{"formula": "wurtzite aluminum nitride", "case": "Y_{Al}–Hf_{Al} complex, minimum-energy configuration at every charge state", "xc": "DD-r²SCAN", "remark": "its two charges lie on unlike sites or axes; not checked against measurements", "trap level E_t − E_v (+/0) [eV]": 5.05, "linear pressure coefficient of ε(+1/0) − E_VBM [meV/GPa]": 13, "rate of change with pressure of E_C − E_T for the (+1/0) level [meV/GPa]": 31}
{"formula": "monoclinic gallia", "case": "Va_{O}–S_{O} complex, minimum-energy configuration at every charge state", "xc": "HSE06 hybrid DFT", "remark": "its two charges lie on unlike sites or axes; not checked against measurements", "trap level E_t − E_v (2+/0) [eV]": 3.01, "linear pressure coefficient of ε(+2/0) − E_VBM [meV/GPa]": -27, "rate of change with pressure of E_C − E_T for the (+2/0) level [meV/GPa]": 73}
{"formula": "Ta₃N₅ (tantalum(V) nitride)", "sg": "No. 63", "case": "Sc_{Ta} defect, Wyckoff position 4c, coordinated by 6 N at an average distance of 2.08 Å", "xc": "r²SCAN with HSE06 band edges", "remark": "less sure for a partly filled d or f shell", "trap level E_t − E_v (3+/2+) [eV]": 0.72, "trap depth E_c − E_t (3+/2+) [eV]": 1.55, "trap level E_t − E_v (2+/2−) [eV]": 0.84, "trap depth E_c − E_t (2+/2−) [eV]": 1.43}
{"formula": "GaAlSb₂", "sg": "No. 115", "case": "Rh_{Al} defect, ordered alloy", "xc": "HSE06 hybrid DFT", "remark": "spin-orbit coupling matters here, and is left out; less sure for a partly filled d or f shell; a lower state may be missing", "trap level E_t − E_v (+/0) [eV]": 0.25, "trap depth E_c − E_t (+/0) [eV]": 0.84, "trap level E_t − E_v (0/−) [eV]": 0.63, "trap depth E_c − E_t (0/−) [eV]": 0.46}
{"formula": "Ni_i in amorphous GeSe", "case": "averaged over the lowest-energy site in each cell", "xc": "r2SCAN meta-GGA", "remark": "not checked against measurements; a learned potential made the glass", "trap level E_t − E_v (0/−) [eV]": 0.80}
{"formula": "diamond cubic Si", "sg": "Fd-3m", "case": "Au on Si's site next to interstitial Si, net spin 1 μB at charge 0 and 0 μB at charge -1, in a metastable form at charge -1", "xc": "HSE06 hybrid DFT", "remark": "it has rearranged away from the named sites; one charge is never the lowest (negative U)", "trap level E_t − E_v (0/−) [eV]": 1.14, "trap depth E_c − E_t (0/−) [eV]": 0.00}
{"formula": "α-quartz silicon dioxide", "case": "P_{Si}–C_{O} complex, μ_tot(q = +2) = 1 μB, μ_tot(q = +1) = 2 μB, q = +1 in a metastable atomic configuration", "xc": "HISS", "remark": "one charge is never the lowest (negative U); it has rearranged away from the named sites; the pair isn't bound at some charges; this method missed its lab check", "trap level E_t − E_v (2+/+) [eV]": 4.13, "trap depth E_c − E_t (2+/+) [eV]": 4.84}
{"formula": "cubic BN", "case": "Cu-on-B substitution, net spin 2 μB at charge 0 and 1 μB at charge -1, in a metastable form at charge 0", "xc": "HISS", "remark": "this method missed its lab check", "trap level E_t − E_v (0/−) [eV]": 2.06, "trap depth E_c − E_t (0/−) [eV]": 4.60}
{"formula": "rutile germanium oxide", "sg": "No. 136", "case": "Au_{Ge} defect, spin magnetic moments of 1 and 2 μB in charge states 0 and -1, respectively", "xc": "DD-r²SCAN", "trap level E_t − E_v (0/−) [eV]": 3.06, "trap depth E_c − E_t (0/−) [eV]": 1.94}
{"formula": "Al₂SbAs", "sg": "No. 115", "case": "Pdᵢ defect, ordered alloy", "xc": "HSE06 hybrid DFT", "remark": "a lower state may be missing; spin-orbit coupling matters here, and is left out; less sure for a partly filled d or f shell; this method missed its lab check", "trap level E_t − E_v (+/0) [eV]": 0.24, "trap depth E_c − E_t (+/0) [eV]": 1.10}
{"formula": "zinc-blende gallium(III) arsenide", "sg": "No. 216", "case": "Bi_{Ga} defect, minimum-energy configuration at every charge state", "xc": "DD-r²SCAN", "trap level E_t − E_v (2+/+) [eV]": 0.24, "linear pressure coefficient of ε(+2/+1) − E_VBM [meV/GPa]": 5, "rate of change with pressure of E_C − E_T for the (+2/+1) level [meV/GPa]": 108}
{"formula": "m-zirconium oxide", "case": "Nb_{Zr}–Mg_{Zr} complex, minimum-energy configuration at every charge state", "xc": "r2SCAN meta-GGA", "remark": "its two charges lie on unlike sites or axes; not checked against measurements", "trap level E_t − E_v (−/2−) [eV]": 3.65, "linear pressure coefficient of ε(-1/-2) − E_VBM [meV/GPa]": 21, "rate of change with pressure of E_C − E_T for the (-1/-2) level [meV/GPa]": -20}